Simulation summary

Task: estimate the GGA-PBEsol result for a chlorine substitutional on nitrogen in gallium mononitride (in the q = +2 charge state).
Answer: Cl–Ga distance to the 3 nearest Ga neighbors 2.34 Å, harmonic chlorine–gallium stretch constant for the 3 closest gallium atoms 3.9 eV/Å², 4th shortest Cl–Ga interatomic distance 2.39 Å and bond-stretching force constant k between Cl and its 4th closest Ga atom 2.9 eV/Å²